| Crystal | Symmetry | Case | Method | Remark | Isotropic component of the phosphorus-31 hyperfine tensor [MHz] | ³¹P dipolar HFC A_dip (A∥ = A_iso + 2A_dip) [MHz] |
|---|---|---|---|---|---|---|
| β-Si3N4 | P63/m | P on Si's site next to a vacancy of N, charge -3, spin 1/2, on the N site with 3 Si at a mean 1.74 Å, about Cs symmetry, nucleus: P with 2 Si at 2.16 Å, part of the defect and with the most spin | PBEsol on HSE06 geometries | its atoms moved far from the named sites; the isotropic part lacks core polarization; in a test radical the isotropic part was over 25% off the all-electron value | 1056 | 170 |
| zinc-blende GaP | F4̄3m | V_P-V_Ga pair, charge +2, spin 1, about Cs symmetry, nucleus: P with 4 Ga at 2.36 to 2.37 Å, 3.87 Å from the atom with the most spin | r2SCAN on HSE06 geometries | the isotropic part lacks core polarization | 19.5 | 8.02 |